DFT results

| crystal | symmetry | case | theory | remark | result |
|---|---|---|---|---|---|
| GaAs (gallium(III) arsenide) | #186 | I1-type BSF on (0001) | LDA on r2SCAN geometries | not checked against measurements | fault energy -29.4 mJ/m² |
| BeO (beryllia) | #186 | IDB*-type inversion domain boundary on the (10-10) plane | r2SCAN | not checked against measurements | fault energy 215 mJ/m² |
| SiC (carborundum) | #186 | IDB*-type inversion domain boundary on the (10-10) plane | PBEsol on r2SCAN geometries | not checked against measurements | fault energy 478 mJ/m² |
| ZnSe (zinc(II) selenide) | #216 | anti-phase boundary on the (110) plane, after in-plane rigid-body translation from the ideal structure, free electron concentration 10×10²⁰ cm⁻³ | r2SCAN | not checked against measurements | fault energy 765 mJ/m² |
| Zr | P63/mmc | I1 stacking fault on (0001), under 2% tensile biaxial strain in the plane | r2SCAN | not checked against measurements | fault energy 177 mJ/m² |
| Ir (iridium) | #225 | (111) coherent twin boundary, normal strain of +3% across the plane (positive = tensile), σ⊥ held at the resulting value and its work included | RPBE on r2SCAN geometries | not checked against measurements | fault energy 149 mJ/m² |
| CdS (cadmium(II) sulfide) | #216 | three-layer (111) twin lamella, two-interface total | PBEsol on r2SCAN geometries | not checked against measurements | fault energy -7.0 mJ/m² |
| Re (rhenium) | #194 | twin-like I3 (T2) stacking fault on (0001) planes | RPBE on r2SCAN geometries | not checked against measurements | fault energy 47.6 mJ/m² |
| AlN (aluminium nitride) | #186 | I1-type BSF on (0001), compressed by 3% perpendicular to the plane, with the work term for that constant stress included | r2SCAN | not checked against measurements | fault energy 158 mJ/m² |
| InAs (indium(III) arsenide) | #216 | extrinsic SF on (111) | PBEsol on r2SCAN geometries | not checked against measurements | fault energy 31.2 mJ/m² |
| AlSb (aluminium antimonide) | #216 | (111) coherent twin boundary, rotational twin, p-type, carrier concentration 2×10^20 cm^-3 | r2SCAN | not checked against measurements | fault energy 12.8 mJ/m² |
| InSb (indium(III) antimonide) | #216 | anti-phase boundary on the (110) plane, slid off the ideal structure parallel to the fault plane, biaxially compressed by 2% in that plane | LDA on r2SCAN geometries | not checked against measurements | fault energy 206 mJ/m² |
| C (carbon) | #227 | (111) coherent twin boundary, normal strain of +3% across the plane (positive = tensile), σ⊥ held at the resulting value and its work included | r2SCAN | not checked against measurements | fault energy 34.1 mJ/m² |
| TiSi2 (titanium disilicide) | #70 | (001)-plane stacking fault, fault vector 1/4[110], cell axes ordered b < a < c | LDA on r2SCAN geometries | the same calculation in r2SCAN missed its lab check | fault energy 197 mJ/m² |
| BAs (boron monoarsenide) | #216 | anti-phase boundary on the (110) plane, after in-plane rigid-body translation from the ideal structure, 3% compressive strain normal to the plane, including work against the constant stress | HSE06 on r2SCAN geometries | not checked against measurements | fault energy 331 mJ/m² |
| Ge (germanium) | #194 | prismatic stacking fault (PSF) on the (11-20) plane, one half-crystal displaced by 1/2[1-101] relative to the other | HSE06 on r2SCAN geometries | not checked against measurements; the cell has little or no gap | fault energy 489 mJ/m² |
| InP (indium(III) phosphide) | #186 | embedded four-layer slab with cubic stacking on (0001), two-interface total | HSE06 on r2SCAN geometries | not checked against measurements | fault energy -36.5 mJ/m² |
| ZnS (zinc(II) sulfide) | #216 | anti-phase boundary on the (110) plane, translated parallel to the fault from the ideal position, 2×10²⁰ valence-band holes per cm³ | r2SCAN | not checked against measurements | fault energy 2439 mJ/m² |
| intrinsic (111) stacking fault in compositionally disordered zinc-blende Ga0.25Al0.75As | - | before any segregation | PBEsol on r2SCAN geometries | the same calculation in r2SCAN missed its lab check | fault energy 23.0 mJ/m² |
| Ni3Ga | #221 | anti-phase boundary on the (111) plane, 1/2[1-10] translation, with the structure then moved off ideal parallel to the fault plane | r2SCAN | this method missed its lab check | fault energy 97.5 mJ/m² |
| AlAs (aluminium arsenide) | #216 | anti-phase boundary on the (110) plane, slid off the ideal structure parallel to the fault plane, biaxially compressed by 2% in that plane | HSE06 on r2SCAN geometries | not checked against measurements | fault energy 986 mJ/m² |
| ZnO (zinc(II) oxide) | #186 | deformation-type intrinsic stacking fault (I2) on (0001), compressed by 3% perpendicular to the plane, with the work term for that constant stress included | HSE06 on r2SCAN geometries | not checked against measurements | fault energy 106 mJ/m² |
| Pb (metallic lead) | #225 | (111) coherent twin boundary | r2SCAN | not checked against measurements | fault energy 25.4 mJ/m²; fault energy before relaxation 27.4 mJ/m² |
| the intrinsic stacking fault on (111) in a random zinc-blende In0.25Al0.75P alloy | - | without segregation | r2SCAN | this method missed its lab check | fault energy 20.5 mJ/m² |